r2SCAN gives Sc₂CoGa₈ [P4/mmm] an average interband dielectric loss factor ε″ over the 800–2500 nm band of 36. r2SCAN gives Zr2PdPt9 [P4/mmm] an average interband dielectric loss factor ε″ over the 800–2500 nm band of 37.